Computed values

Within r2SCAN, Zr10CdZn9Sn5 [Cm, No. 8] (treated as non-magnetic) is found to have a cell volume per atom of 19 A^3/atom.